First-principles data

| formula | case | functional | result |
|---|---|---|---|
| RhF on Si/Rh(111) at an Si precoverage of 15.9 atoms/nm² | in-plane cell area 1.01 nm² | rev-vdW-DF2 | shortest interfacial Rh–Si bond, adsorbate Rh to surface Si 2.26 Å; shortest bond between an Rh atom of the adsorbate and an Rh atom of the surface 3.08 Å; intramolecular Rh–F bond length of the adsorbed species 1.92 Å |
| Rh(CH2CHCH)(CO)2 on Si-terminated RhSi(011) (MnP prototype, axes b < a < c) | - | rev-vdW-DF2 | shortest interfacial Rh–Si bond, adsorbate Rh to surface Si 2.45 Å; shortest bond between an Rh atom of the adsorbate and an Rh atom of the surface 2.73 Å; shortest interfacial C–Si bond, adsorbate C to surface Si 1.90 Å; shortest interfacial C–Rh bond, adsorbate C to surface Rh 2.10 Å; longest Rh-C bond length in the adsorbate 2.35 Å; longest carbon-carbon bond length in the adsorbate 1.52 Å |